Task: estimate the LDA result for Se_S in monoclinic PSZr (C2/m, monoclinic) (1 in 10) (remark: doubtful: it includes the strain energy of another functional's geometry).
Answer: energy of substitution 0.95 eV

Task: estimate the r²SCAN+D3(BJ)-ATM result for S substituting for N in Zr2TiMo3N6 (P312) (1 in 18) (remark: doubtful: the cells may differ in a second way, such as a distortion that only some of them made, so their differences needn't come from the stated change).
Answer: energy of substitution 1.14 eV

Q: What does HSE06+D3(BJ) give for P_Se (site 3 of 3) in trigonal Mo3S5Se3Ti (P3m1, trigonal) (1 in 9) (remark: doubtful: it includes the strain energy of another functional's geometry)?
A: The energy of substitution is 1.56 eV.

Q: What does r²SCAN+rVV10 give for Sc_Sb (site 1 of 3) in trigonal SbTe (P-3m1, trigonal) (1 in 18)?
A: The energy of substitution is -3.13 eV.

Task: estimate the LDA result for Cl substituting for Te in Cd2SeTe (P3m1) (1 in 9) (remark: doubtful: it includes the strain energy of another functional's geometry).
Answer: energy of substitution -0.26 eV

Task: estimate the PET-OMAD-S (machine-learned potential) result for Ba substituting for La in LaNi2In (P63/mmc) (1 in 8).
Answer: energy of substitution 1.05 eV

Task: estimate the r²SCAN result for Pb_Ge (site 2 of 3) in orthorhombic Ca2Ge4NiPt3 (C222, orthorhombic) (1 in 12).
Answer: energy of substitution 1.13 eV

Q: What does LDA give for Pt_Ir in rhombohedral IrMo3RuW3 (R3, rhombohedral) (1 in 4) (remark: doubtful: it includes the strain energy of another functional's geometry)?
A: The energy of substitution is 0.11 eV.

Q: What does MACE-MPA-0 (machine-learned potential) give for Pt_Au in rhombohedral AuCu (R-3m, rhombohedral) (1 in 16)?
A: The energy of substitution is -0.31 eV.

Task: estimate the rev-vdW-DF2 result for Sb substituting for Ge in PtNi3GeSi3 (R3) (1 in 4) (remark: doubtful: it includes the strain energy of another functional's geometry).
Answer: energy of substitution -0.27 eV

Task: estimate the PET-MAD-S 1.6 (machine-learned potential) result for Sb_Se in famatinite-type AsCu3Se4 (1 in 16).
Answer: energy of substitution 0.85 eV

Q: What does PET-OMAD-S (machine-learned potential) give for W_Nb in hexagonal CNbRuZr (P-6m2, hexagonal) (1 in 8)?
A: The energy of substitution is 0.69 eV.

Q: What does optB88-vdW give for Ge_Ga in MAX-phase CGaTa2 (1 in 8) (remark: doubtful: it includes the strain energy of another functional's geometry)?
A: The energy of substitution is 0.34 eV.

Q: What does r²SCAN give for Rb substituting for Cs in CsNO2 (P3121) (1 in 9)?
A: The energy of substitution is 0.11 eV.

Task: estimate the PET-OMat-S (machine-learned potential) result for Nb_Ti in monoclinic HfSe3TeTi (P2_1/m, monoclinic) (1 in 4) (remark: doubtful: it includes the strain energy of another functional's geometry).
Answer: energy of substitution 1.01 eV

Q: What does HSE06 give for Pt_Ru in rhombohedral CoRuSi3V (R3m, rhombohedral) (1 in 4)?
A: The energy of substitution is -0.65 eV.

Q: What does r²SCAN give for Si_S in famatinite Cu3S4Sb (I-42m, tetragonal) (1 in 16)?
A: The energy of substitution is 1.92 eV.

Task: estimate the LDA result for Nb substituting for U in UFe2P2 (I4/mmm) (1 in 5) (remark: doubtful: it includes the strain energy of another functional's geometry).
Answer: energy of substitution 0.30 eV

Task: estimate the r²SCAN result for a silver-on-beryllium substitution in zinc-blende BeSe (#216) (1 out of 27).
Answer: energy of substitution 3.03 eV

Q: What does HSE06 give for Sc substituting for V (next to 4 Se and 2 Te) in Mo2V2Se7Te (Cm) (1 in 4) (remark: doubtful: it includes the strain energy of another functional's geometry)?
A: The energy of substitution is -0.54 eV.

Task: estimate the PBEsol result for P substituting for Se (4-fold site) in CuSe (Cmcm) (1 in 18).
Answer: energy of substitution 0.50 eV

Task: estimate the LDA result for Sc_Cd in cadmium tin phosphide chalcopyrite (1 in 8) (remark: doubtful: it includes the strain energy of another functional's geometry).
Answer: energy of substitution -0.88 eV

Q: What does optPBE-vdW give for Ru_Fe in hexagonal FeS6Ta3 (P6_322, hexagonal) (1 in 4) (remark: doubtful: it includes the strain energy of another functional's geometry)?
A: The energy of substitution is 0.15 eV.

Task: estimate the PET-MAD-S 1.6 (machine-learned potential) result for B substituting for Se in a sheet of Pd2Te2SeS (1 in 4) (remark: doubtful: it includes the strain energy of another functional's geometry).
Answer: energy of substitution 2.37 eV